DFT results

PBEsol gives the barium strontium indium arsenide Ba2SrIn2As4 [#12] a lowest q = 0 optical phonon frequency ν_opt (minus sign if imaginary) of 50.37 1/cm.